We ran DFT (PBEsol) on K2 Li1 Na1 Se4 Zn2 [No. 21] and found that its isotropic shear modulus μ (Hill approximation) is 11.84 GPa, its VRH-averaged elastic modulus E is 30.88 GPa, its νH is 0.304, its longitudinal sound speed in the polycrystalline material is 3.298 km s⁻¹ and its shear sound speed (polycrystalline) is 1.751 km s⁻¹. We ran DFT (PBEsol) on Ca1 Sb1 [No. 194] and found that its isotropic shear modulus μ (Hill approximation) is 19.82 GPa, its VRH-averaged elastic modulus E is 51.18 GPa, its C11 is 60.47 GPa, its C12 is 36.81 GPa, its C13 is 20.07 GPa and its C33 is 93.46 GPa. When Sr2La2Ag2SeS5 [Cm] is calculated with PET-OMAD-S (machine-learned potential), the isotropic shear modulus μ (Hill approximation) is 18.08 GPa, the VRH-averaged elastic modulus E is 46.98 GPa, the Γ-point frequency of the computational cell's topmost phonon branch is 270.4 1/cm, the alloy formation enthalpy from the C2/m parent compounds SrLaAgSe3 and SrLaAgS3 is 8.322 meV atom⁻¹, the νH is 0.299 and the longitudinal sound speed in the polycrystalline material is 3.528 km s⁻¹. We ran DFT (PBEsol) on Ag2CdTiTe4 [I-42m] and found that its isotropic shear modulus μ (Hill approximation) is 8.47 GPa, its VRH-averaged elastic modulus E is 23.99 GPa, its C11 is 57.03 GPa, its C12 is 45.14 GPa and its C13 is 42.70 GPa. We ran DFT (PBEsol) on Al3 As2 Bi2 Ga1 [No. 8] and found that its isotropic shear modulus μ (Hill approximation) is 27.51 GPa, its VRH-averaged elastic modulus E is 70.50 GPa, its Γ-point frequency of the computational cell's topmost phonon branch is 342.3 1/cm, its νH is 0.281, its longitudinal sound speed in the polycrystalline material is 4.051 km s⁻¹ and its shear sound speed (polycrystalline) is 2.235 km s⁻¹. When Al4 N3 P1 [No. 156] is calculated with MACE-MPA-0 (machine-learned potential), the isotropic shear modulus μ (Hill approximation) is 73.36 GPa, the VRH-averaged elastic modulus E is 188.9 GPa, the C11 is 236.9 GPa, the C12 is 94.77 GPa, the C13 is 99.02 GPa and the C33 is 279.1 GPa. When P2 Pb1 Zn1 [No. 122] is calculated with PET-MAD-S 1.6 (machine-learned potential), the isotropic shear modulus μ (Hill approximation) is 32.29 GPa, the VRH-averaged elastic modulus E is 82.98 GPa, the C11 is 91.88 GPa, the C12 is 49.58 GPa, the C13 is 50.67 GPa and the C33 is 92.83 GPa. We ran PET-OMAD-S (machine-learned potential) on Cu1 Ni2 W1 [No. 123] and found that its isotropic shear modulus μ (Hill approximation) is 84.35 GPa, its VRH-averaged elastic modulus E is 223.4 GPa, its C11 is 339.8 GPa, its C12 is 148.6 GPa, its C13 is 175.1 GPa and its C33 is 245.5 GPa. We ran DFT (PBEsol) on Ag1 La2 O1 P2 [No. 12] and found that its isotropic shear modulus μ (Hill approximation) is 34.82 GPa, its VRH-averaged elastic modulus E is 92.23 GPa, its νH is 0.324, its longitudinal sound speed in the polycrystalline material is 4.610 km s⁻¹, its shear sound speed (polycrystalline) is 2.350 km s⁻¹ and its Debye temperature ΘD from the average sound velocity is 287.1 K. We ran DFT (r2SCAN) on B2 P1 Sb1 [No. 160] and found that its isotropic shear modulus μ (Hill approximation) is 115.0 GPa, its VRH-averaged elastic modulus E is 265.7 GPa, its C11 is 285.6 GPa, its C12 is 51.00 GPa and its C13 is 38.47 GPa. We ran PET-OMat-S (machine-learned potential) on Pb4 Se1 Sn1 Te4 [No. 12] and found that its isotropic shear modulus μ (Hill approximation) is 18.93 GPa, its VRH-averaged elastic modulus E is 48.87 GPa, its Γ-point frequency of the computational cell's topmost phonon branch is 109.9 1/cm, its alloy formation enthalpy from the C2/m parent compounds Pb5SeTe4 and Sn5SeTe4 is -1.672 meV atom⁻¹, its νH is 0.291 and its longitudinal sound speed in the polycrystalline material is 2.914 km s⁻¹. We ran DFT-LDA on Cd2 Hg2 Se1 Te3 [No. 156] and found that its isotropic shear modulus μ (Hill approximation) is 14.16 GPa, its VRH-averaged elastic modulus E is 38.64 GPa, its C11 is 66.99 GPa, its C12 is 40.42 GPa, its C13 is 32.80 GPa and its C33 is 80.01 GPa. We ran SevenNet-0 (machine-learned potential) on C3 Ta2 Ti1 V1 [No. 160] (remark: doubtful: the cell is unstable against strain in DFT) and found that its isotropic shear modulus μ (Hill approximation) is 91.81 GPa, its VRH-averaged elastic modulus E is 236.8 GPa, its C11 is 332.6 GPa, its C12 is 149.9 GPa, its C13 is 123.9 GPa and its C33 is 253.2 GPa. We ran PET-OMAD-S+D3(BJ) (machine-learned potential) on S5 Sb4 [No. 4] and found that its isotropic shear modulus μ (Hill approximation) is 14.02 GPa, its VRH-averaged elastic modulus E is 35.17 GPa and its νH is 0.255. We ran DFT (PBEsol) on Cd1 In2 N8 P2 Zn3 [No. 1] and found that its isotropic shear modulus μ (Hill approximation) is 77.50 GPa, its VRH-averaged elastic modulus E is 201.7 GPa, its Γ-point frequency of the computational cell's topmost phonon branch is 909.4 1/cm, its alloy formation enthalpy from the Pmn21 parent compounds Zn2InPN4 and Cd2InPN4 is 11.45 meV atom⁻¹, its νH is 0.301 and its longitudinal sound speed in the polycrystalline material is 6.616 km s⁻¹. We ran PET-OMAD-S (machine-learned potential) on PdCuSc2 [Fm-3m] and found that its isotropic shear modulus μ (Hill approximation) is 40.41 GPa, its VRH-averaged elastic modulus E is 107.3 GPa, its C11 is 139.8 GPa, its C12 is 85.36 GPa, its C44 is 52.68 GPa and its νH is 0.327. When Al5 As4 Sb1 [No. 119] is calculated with PET-MAD-S 1.6 (machine-learned potential), the isotropic shear modulus μ (Hill approximation) is 37.07 GPa, the VRH-averaged elastic modulus E is 93.24 GPa, the C11 is 119.4 GPa, the C12 is 25.31 GPa, the C13 is 47.66 GPa and the C33 is 97.25 GPa. When H6 Na1 Os1 Y1 [No. 216] is calculated with DFT (PBEsol), the isotropic shear modulus μ (Hill approximation) is 47.40 GPa, the VRH-averaged elastic modulus E is 117.0 GPa, the C11 is 137.4 GPa, the C12 is 41.30 GPa and the C44 is 46.97 GPa. When Co1 Cu6 Pt5 [No. 189] is calculated with MACE-MPA-0 (machine-learned potential), the isotropic shear modulus μ (Hill approximation) is 64.21 GPa, the VRH-averaged elastic modulus E is 172.5 GPa, the Γ-point frequency of the computational cell's topmost phonon branch is 218.6 1/cm, the alloy formation enthalpy from the P63/mmc parent compounds CoCu and PtCu is 3.757 meV atom⁻¹, the νH is 0.343 and the longitudinal sound speed in the polycrystalline material is 4.327 km s⁻¹. When In3 Rh1 Sc3 Si2 [No. 189] is calculated with DFT (PBEsol), the isotropic shear modulus μ (Hill approximation) is 59.43 GPa, the VRH-averaged elastic modulus E is 149.9 GPa, the C11 is 174.9 GPa, the C12 is 68.25 GPa, the C13 is 75.03 GPa and the C33 is 155.9 GPa. When Ga1 Ir1 Pd1 Zn1 [No. 216] is calculated with MACE-MPA-0 (machine-learned potential), the isotropic shear modulus μ (Hill approximation) is 40.75 GPa, the VRH-averaged elastic modulus E is 113.7 GPa, the C11 is 200.9 GPa, the C12 is 171.8 GPa, the C44 is 78.69 GPa and the νH is 0.396. When Co2 Ge1 Ni1 Si1 [No. 187] is calculated with PET-OMat-S (machine-learned potential), the isotropic shear modulus μ (Hill approximation) is 66.35 GPa, the VRH-averaged elastic modulus E is 177.5 GPa, the C11 is 270.1 GPa, the C12 is 179.5 GPa, the C13 is 109.8 GPa and the C33 is 300.7 GPa. We ran PET-MAD-S 1.6 (machine-learned potential) on O8 W3 Zr1 [No. 1] and found that its isotropic shear modulus μ (Hill approximation) is 115.1 GPa, its VRH-averaged elastic modulus E is 296.3 GPa, its Γ-point frequency of the computational cell's topmost phonon branch is 732.2 1/cm, its νH is 0.287, its longitudinal sound speed in the polycrystalline material is 6.180 km s⁻¹ and its shear sound speed (polycrystalline) is 3.376 km s⁻¹. When As4 Be1 Cd1 Sn2 [No. 121] is calculated with DFT (PBEsol), the isotropic shear modulus μ (Hill approximation) is 32.02 GPa, the VRH-averaged elastic modulus E is 81.79 GPa, the C11 is 93.18 GPa, the C12 is 46.15 GPa, the C13 is 47.03 GPa and the C33 is 84.56 GPa. When C1 F2 Sc2 [No. 164] is calculated with rVV10, the isotropic shear modulus μ (Hill approximation) is 59.00 GPa, the VRH-averaged elastic modulus E is 142.5 GPa, the C11 is 255.4 GPa, the C12 is 73.14 GPa and the C13 is 56.82 GPa. We ran PET-OMat-S (machine-learned potential) on HfRh2Cu [P4/mmm] and found that its isotropic shear modulus μ (Hill approximation) is 71.48 GPa, its VRH-averaged elastic modulus E is 190.0 GPa, its C11 is 242.7 GPa, its C12 is 130.7 GPa, its C13 is 171.9 GPa and its C33 is 236.9 GPa. When B1 Ni1 Ti1 [No. 63] is calculated with PET-OMat-S (machine-learned potential), the isotropic shear modulus μ (Hill approximation) is 120.7 GPa, the VRH-averaged elastic modulus E is 300.1 GPa, the νH is 0.243, the longitudinal sound speed in the polycrystalline material is 7.604 km s⁻¹, the shear sound speed (polycrystalline) is 4.428 km s⁻¹ and the Debye temperature ΘD from the average sound velocity is 666.7 K. We ran SevenNet-0 (machine-learned potential) on Co4 Ga6 Ni1 Pt1 [No. 139] (remark: doubtful: it relaxed to a cell whose proportions differ from the given one's by over 8%) and found that its isotropic shear modulus μ (Hill approximation) is 38.07 GPa, its VRH-averaged elastic modulus E is 105.8 GPa, its Γ-point frequency of the computational cell's topmost phonon branch is 233.9 1/cm, its alloy formation enthalpy from the P4/mmm parent compounds Co2NiGa3 and Co2PtGa3 is 1.922 meV atom⁻¹, its νH is 0.390 and its longitudinal sound speed in the polycrystalline material is 4.600 km s⁻¹. We ran DFT (PBEsol) on La1 O6 Pb1 Sb1 [No. 149] and found that its isotropic shear modulus μ (Hill approximation) is 48.26 GPa, its VRH-averaged elastic modulus E is 128.3 GPa, its C11 is 220.9 GPa, its C12 is 122.2 GPa and its C13 is 88.61 GPa. We ran PET-MAD-S 1.6 (machine-learned potential) on Ru1 Zr4 [No. 87] and found that its isotropic shear modulus μ (Hill approximation) is 34.90 GPa, its VRH-averaged elastic modulus E is 92.92 GPa, its C11 is 134.0 GPa, its C12 is 67.00 GPa, its C13 is 69.60 GPa and its C33 is 147.2 GPa. We ran PET-OMat-S (machine-learned potential) on Fe2 Mn1 Pb3 [No. 65] and found that its isotropic shear modulus μ (Hill approximation) is 25.05 GPa, its VRH-averaged elastic modulus E is 64.05 GPa, its νH is 0.279, its longitudinal sound speed in the polycrystalline material is 2.750 km s⁻¹, its shear sound speed (polycrystalline) is 1.524 km s⁻¹ and its Debye temperature ΘD from the average sound velocity is 185.5 K. We ran DFT (r2SCAN) on zinc-blende SiGe (under 6 GPa) and found that its isotropic shear modulus μ (Hill approximation) is 67.75 GPa, its VRH-averaged elastic modulus E is 168.6 GPa, its C11 is 175.3 GPa, its C12 is 76.89 GPa and its C44 is 83.90 GPa.